Computed values

Crystal & Space group & Case & measured & Functional & Remark & Result \\
\hline
HfSiO4 & Cmmm & (010) surface, 13.0 Å film & - & MACE-MPA-0 (machine-learned potential) & - & surface energy σ 1.10 J m⁻² \\
Co1 Ge1 Ni1 Si1 & P2$_{1}$ & - & - & DFT (PBEsol) & - & mean density of states in a window of roughly ±0.2 eV centred on E$_{F}$ 0.443 states/eV per atom \\
scandium aluminum oxide (ScAlO$_{3}$) & C2/m & (100) surface plane, 6.2 Å thick film & - & SevenNet-l3i5 (machine-learned potential) & - & surface energy σ 0.51 J m⁻² \\
TiTaNb2C4 & P4mm & (110) surface, 4.4 Å film & - & DFT (r2SCAN) & - & average nearest-neighbor distance 2.131 Å; slab thickness d between the centres of the outermost atoms 2.338 Å; minimum interatomic distance 2.080 Å \\
Al1 Ga4 In2 O12 Sc1 & P1 & - & - & DFT (PBEsol) & doubtful: it includes the strain energy of another functional's geometry & E$_{form}$ -2.12 eV per atom \\
Hg2 S4 Se1 Zn3 & R3m & - & - & Stillinger-Weber (force field) & without LO-TO splitting & ω$_{max}$(Γ) 450 cm-1 \\
iron cobalt silicide (FeCoSi$_{2}$) & P2$_{1}$ & (100) surface plane, 4.4 Å thick film & - & DFT (PBE) & - & work function Φ 4.50 eV \\
Ge1 Si1 & Imm2 & - & Si0.5Ge0.5 (alloy, amorphous): optical gap 1.45 eV (film, hydrogenated a-Si,Ge:H, about 50 at.% Ge, glow discharge, Tauc plot) & GFN1-xTB (tight binding) & - & calculated energy band gap 0.27 eV \\
aluminum indium phosphide (Al$_{5}$InP$_{6}$) & Cm & - & - & PET-OMAD-S+D3(BJ) (machine-learned potential) & - & Hill shear modulus 39.12 GPa; aggregate Young's modulus Y (VRH) 101.7 GPa; Poisson's ratio (Voigt–Reuss–Hill average) 0.299; empirical Vickers hardness estimate 5.907 GPa; polycrystalline longitudinal sound velocity 6.841 km/s; S-wave velocity of the polycrystalline material 3.661 km/s \\
Fe$_{4}$Co intermetallic & R$\bar{3}$m & - & - & MEAM (force field) & - & average volume per atom 11.6 A^3/atom \\
AlFeCoNi intermetallic & I4/mmm & - & - & EAM (force field) & - & S-wave velocity of the polycrystalline material 2.882 km/s; Θ$_{D}$ (elastic) 417.3 K \\
titanium ruthenium telluride (TiRuTe) & F$\bar{4}$3m & (110) surface plane, 10.7 Å thick film & - & DFT (r2SCAN) & - & ionization potential (IP) 4.09 eV \\
pyrite-type RuO$_{2}$ & - & (110) surface plane, 5.1 Å thick film & RuO2 (P42/mnm): work function 5.1 eV & DFT (r2SCAN) & - & work function Φ 4.87 eV \\
indium titanium fluoride (InTiF$_{4}$) & P$\bar{4}$3m & Ti$_{In}$ (q = 0), 24 atoms per supercell & - & DFT (LDA) & - & M$_{tot}$ per cell 7 μ_B; maximum local spin moment 1.632 μ_B \\
MnP-type PdSi & - & (100) surface plane, 5.5 Å thick film & - & DFT (PBEsol) & - & mean density of states in a window of roughly ±0.2 eV centred on E$_{F}$ 0.525 states/eV per atom \\
tungsten germanide (WGe) & P2$_{1}$3 & (001) surface plane, 10.0 Å thick film & - & DFT (PBE) & - & work function Φ 4.35 eV \\
gallium aluminum arsenide (Ga$_{3}$AlAs$_{4}$) & Cm & (010) surface plane, 8.1 Å thick film & - & DFT (PBE) & - & surface energy σ 0.51 J m⁻² \\
magnesium zinc tin oxide (MgZnSn$_{2}$O$_{6}$) & R3 & - & - & DFT (PBEsol) & - & electron band mass 0.24 m_0 \\
GaSc3B2N6 & Cm & - & - & DFT (PBE) & - & calculated density 3.701 g/cm3; average nearest-neighbor distance 1.767 Å; a-axis lattice constant 11.19 Å; cell parameter along the b axis 3.061 Å; c-axis length 8.248 Å; conventional-cell β 99.76 degrees \\
rock salt NiO & - & (001) surface plane, 8.4 Å thick film & - & DFT (PBE) & not the ground state & mean density of states in a window of roughly ±0.2 eV centred on E$_{F}$ 0.549 states/eV per atom; spin polarization P close to the Fermi level -2.09 %; maximum local spin moment 1.479 μ_B \\
S1 Se1 Te1 Zn3 & P3m1 & (11$\bar{2}$0) surface plane, 8.1 Å thick film & - & DFT (PBEsol) & - & calculated smallest direct gap 1.865 eV \\
tin lead magnesium selenide (SnPb$_{2}$Mg$_{3}$Se$_{6}$) & C2/m & - & - & PBE0 & - & calculated energy band gap 1.81 eV \\
Co$_{2}$Pd intermetallic & P$\bar{3}$m1 & (11$\bar{2}$0) surface plane, 3.8 Å thick film & - & DFT (PBE) & - & total magnetic moment per atom 1.36 μB per atom \\
SrZn$_{5}$ intermetallic & P6/mmm & - & - & DFT (PBEsol) & - & E$_{form}$ -0.21 eV per atom \\